Formula & System & Theory & Remark & Result \\
\hline
surface dissociation step Ti(NH2)F* + * → Ti(NH2)* + F* on N/Ti-terminated TiN(100) & - & harmonic transition-state theory on rev-vdW-DF2 & this method missed its lab check on barriers & log10 of the forward rate constant in s⁻¹ (200 °C) -6.3; log10 of the forward rate constant in s⁻¹ (300 °C) -2.7; log10 of the forward rate constant in s⁻¹ (400 °C) -0.2; log10 of the backward rate constant in s⁻¹ (300 °C, per site at unit coverages) 11.1 \\
ζ-Nb2O5 & point defect Sn_Nb & DD-RSH-CAM & the carriers may be the host's own; a charge may not be stable; this method missed its lab check & highest stable charge 1 e \\
ZB GaAs & point defect F_i, defects of charge -1 at 1 × 10²⁰ cm⁻³, no scattering by free electrons or holes & PBEsol (partly with r2SCAN force constants) + T-matrix and Boltzmann transport & the same calculation in r2SCAN missed its lab check on dopants that give free carriers; the defect's scattering is probably a little low & lattice thermal conductivity at 300 K (free paths limited by boundaries to 20 nm) 4.86 W/(m K); lattice thermal conductivity at 300 K (free paths limited by boundaries to 100 nm) 9.21 W/(m K); lattice thermal conductivity at 300 K (free paths limited by boundaries to 1000 nm) 15.1 W/(m K) \\
one Pd atom on free-standing pristine monolayer h-BN, at 6% biaxial tension & - & rev-vdW-DF2 on r2SCAN+rVV10 geometries & not checked against measurements & barrier to pass through the sheet from where it lands 4.28 eV \\
MoPt2-type VNi2 & - & r2SCAN with spin–orbit coupling & not checked against measurements & ballistic conductance per area (across the (111) plane) 1.33 ×10¹⁵ S/m²; ballistic conductance per area (mean over all planes) 1.10 ×10¹⁵ S/m² \\
gas-phase dissociation InHMeCl⁻ → InHCl + CH3⁻ & - & ωB97M-V//ωB97X-D3(BJ) & not checked against measurements & dissociation energy at 0 K 3.60 eV \\
loss of one H atom from adsorbed CH3NH2 to the Ni(111) surface, leaving CH3NH* and H* & - & RPBE//rev-vdW-DF2 & - & activation barrier from the adsorbed reactant 1.42 eV; energy of the transition state relative to the gas-phase reactant 0.96 eV \\
Ga-Zn-O in the amorphous phase (Ga:Zn at. ratio 2:1) & O atom (of a hydroxyl; neighbours Ga at 2.00 Å (which has 3 O), Ga at 2.03 Å (5 O); H at 0.967 Å; 0.97 Å from the defect) at interstitial H (charge -1; as a hydroxyl; nearest metals Ga at 2.5 Å, Ga at 2.5 Å, Zn at 2.6 Å, Zn at 2.7 Å and Ga at 3.1 Å) & HSE06 on r2SCAN geometries & such values missed their lab check; a learned potential made the glass; metals trap two of the electrons, and in HSE06 such forms are almost never as stable as charge +1; includes a lasting rearrangement of the glass; the sign means little, as η is near 1 & quadrupole coupling C_Q of ¹⁷O -6.37 MHz; field-gradient asymmetry η 0.94 \\